When tetragonal AgHg2BSe4 in I-4, No. 82 ((001) in-plane biaxial strain of +0.8%) is calculated with HSE06, the calculated min. direct gap is 0.624 eV, the E(ε) − E(0) is 0.624 meV atom⁻¹ and the average in-plane stress (tensile positive) is 0.517 GPa.
We ran WC on trigonal Ni2In2Sb in P-3m1, No. 164 and found that its density of states within about 0.2 eV of the Fermi energy is 0.560 states/eV per atom.
When cubic LaYCuZn in F-43m, No. 216 is calculated with PET-MAD-S 1.6 (machine-learned potential), the E_form is -0.27 eV per atom.
We ran PBEsol on orthorhombic LaAuSi in Pmmm, No. 47 and found that its lowest Γ-point phonon frequency excluding acoustic modes (imaginary reported as negative) is 66.02 cm-1, its total EPC strength λ is 0.464 and its electron mean free path (EMFP) at 300 K is 7.178 nm.
When cubic ScPdAg4 in F-43m, No. 216 is calculated with PBEsol, the density of states within about 0.2 eV of the Fermi energy is 0.680 states/eV per atom, the modulus of rigidity (Hill average) is 36.68 GPa, the E_VRH is 99.86 GPa, the elastic constant C11 is 169.9 GPa, the elastic constant C12 is 94.72 GPa and the elastic constant C44 is 36.09 GPa.
When Ti3Mo2Pt in P4/mmm (at 6 GPa) is calculated with HSE06, the volume is 15.1 Å^3/atom.
When rhombohedral MgHg6Te7 in R3m, No. 160 (under uniaxial strain of +1.6% in the [0001] direction) is calculated with PET-MAD-S 1.6+D3(BJ) (machine-learned potential), the volume is 34.8 Å^3/atom.
When MgIn2Se4 in R-3m is calculated with LDA, the calculated bandgap is 0.28 eV.
We ran LDA on hexagonal Ti4InMgC2 in P-6m2, No. 187 (remark: doubtful: it includes the strain energy of another functional's geometry) and found that its E_form is -0.63 eV per atom.
When trigonal InGa3P3Sb in P3m1, No. 156 is calculated with r²SCAN+SOC, the E_form is -0.34 eV per atom.
When CsBrF2 in P63/mmc is calculated with r²SCAN+D3(BJ), the hole effective mass mh* harmonically averaged over directions is 3.452 mₑ.
We ran PBEsol on tetragonal BaTe3 in P-421m, No. 113 (remark: doubtful: the cells may differ in a second way, such as a distortion that only some of them made, so their differences needn't come from the stated change) and found that its ε(0) is 47.7.
We ran r²SCAN+D3(BJ) on tetragonal BaYSe2F in P4/mmm, No. 123 ((001) in-plane biaxial strain of -3%) (remark: without LO-TO splitting) and found that its maximum zone-center phonon frequency (no LO-TO splitting) is 426 cm-1.
We ran r2SCAN on tetragonal Sc5Co4Pd in P4/mmm, No. 123 (remark: doubtful: the cells may be in different spin or electronic states, so their differences needn't come from the stated change; without LO-TO splitting) and found that its maximum zone-center phonon frequency (no LO-TO splitting) is 322 cm-1.
When Al4NP2Sb in P3m1 is calculated with PBEsol, the density of states within about 0.2 eV of the Fermi energy is 0.124 states/eV per atom, the modulus of rigidity (Hill average) is 20.56 GPa, the E_VRH is 56.85 GPa, the elastic constant C11 is 94.34 GPa, the elastic constant C12 is 74.20 GPa and the elastic constant C13 is 59.08 GPa.
We ran PBEsol on CdPt2Si2 in C2/m and found that its lowest Γ-point phonon frequency excluding acoustic modes (imaginary reported as negative) is 60.81 cm-1.